First-principles data

When AgZnBi in C2/m (+2.4% biaxial strain in the (010) plane) is calculated with HSE, the density of electronic states g(E) within roughly 0.2 eV on either side of the Fermi level is 0.208 states/eV per atom, the strain energy E<sub>s</sub> is 5.196 meV atom⁻¹ and the average in-plane stress (tensile positive) is 1.507 GPa.
When ZrPt<sub>2</sub>Ga in P4<sub>2</sub>/mmc is calculated with MS1, the density of electronic states g(E) within roughly 0.4 eV on either side of the Fermi level is 0.514 states/eV per atom.